| Crystal | Space group | Functional | Remark | Surface energy [J/m²] |
|---|---|---|---|---|
| (21-31)-oriented La4Sn3GeO14 surface | #166 | r2SCAN meta-GGA | may be polar | 1.3 |
| (20-21)-oriented GaTi3N2 surface | #194 | r2SCAN meta-GGA | - | 1.8 |